First-principles data

Y$_{8}$Zn$_{2}$In (space group C2/m); r2SCAN; minimum interatomic distance 2.971 Å
ZrTiO$_{4}$ (space group P2/c); PBEsol; minimum interatomic distance 1.848 Å
Pt5PdCu6 (space group P2/m); r2SCAN; minimum interatomic distance 2.619 Å
Hf3PTe3 (space group P21/m); r2SCAN; minimum interatomic distance 2.530 Å
Fe2AgS3 (space group P21/c); PBEsol (remark: doubtful); minimum interatomic distance 2.103 Å
Hg$_{2}$Zn$_{3}$Se$_{3}$Te$_{2}$ (space group Cm); HSE06; minimum interatomic distance 2.467 Å
Ag$_{8}$Cu (space group C2/m); r2SCAN; minimum interatomic distance 2.714 Å
MgCd$_{4}$Se$_{2}$Te$_{3}$ (space group Cm); HSE06; minimum interatomic distance 2.577 Å
NaAuSe$_{2}$ (space group P2$_{1}$/c); r2SCAN; minimum interatomic distance 2.473 Å
Nb$_{2}$WMo$_{8}$ (space group C2/m); r2SCAN; minimum interatomic distance 2.704 Å
TiCoNi4Al4 (space group Cm); r2SCAN; minimum interatomic distance 2.430 Å
Cd$_{6}$SSe$_{4}$Te (space group C2); HSE06; minimum interatomic distance 2.569 Å
Cs2SrPb2Se4 (space group C2/m); HSE06; minimum interatomic distance 2.718 Å
Al2S3 (space group C2/m); HSE06; minimum interatomic distance 2.226 Å
Cs$_{3}$BP$_{2}$ (space group C2/c); r2SCAN; minimum interatomic distance 1.769 Å
LiLa$_{2}$SbO$_{6}$ (space group P2$_{1}$/c); HSE06; minimum interatomic distance 1.976 Å
AgH3NBr (space group P21/m); HSE06; minimum interatomic distance 1.017 Å
RhAsP (space group P2$_{1}$); r2SCAN; minimum interatomic distance 2.311 Å
FeTa$_{2}$O$_{6}$ (space group C2/m); r2SCAN; minimum interatomic distance 1.803 Å
TlInSe (space group C2/m); r2SCAN; minimum interatomic distance 2.811 Å
Pt2Pd2Sn (space group C2/m); r2SCAN; minimum interatomic distance 2.760 Å
LiO2 (space group Pa-3), (001) surface, 7.2 Å film; r2SCAN (remark: doubtful); minimum interatomic distance 1.318 Å
Pt$_{10}$GeSi$_{4}$ (space group C2/m); r2SCAN; minimum interatomic distance 2.441 Å
YFeF$_{6}$ (space group C2/m); PBEsol; minimum interatomic distance 1.926 Å
Ba$_{2}$CoN$_{2}$ (space group C2/m); PBEsol; minimum interatomic distance 1.801 Å
ZnInGa (space group C2/m); PBEsol; minimum interatomic distance 2.534 Å
ScNbO$_{4}$ (space group C2/c); HSE06; minimum interatomic distance 1.849 Å
CaMgCu (space group P21/c); r2SCAN; minimum interatomic distance 2.463 Å
TiTa$_{2}$W$_{2}$Mo$_{4}$ (space group C2/m); r2SCAN; minimum interatomic distance 2.685 Å
Cd$_{5}$ZnO$_{6}$ (space group C2/m); r2SCAN; minimum interatomic distance 2.147 Å
Ti$_{2}$IrGe$_{2}$ (space group C2/m); r2SCAN; minimum interatomic distance 2.430 Å
Ba$_{3}$Sc$_{2}$Bi$_{4}$ (space group C2/m); HSE06; minimum interatomic distance 2.795 Å